DFT results

Formula	System	Theory	Remark	pre-modification mean ICOHP of the Nb-Nb back bonds that survive, at surface Nb that becomes bonded to 1 added O [eV]	avg. ICOHP (Nb–Nb back bonds, intact), after modification, surface Nb bound to 1 added O [eV]
initially bare Nb(110), after adsorbing 1.1 O per nm²	0.92 nm² cell	r2SCAN+rVV10	from a provisional projection	-2.13	-1.82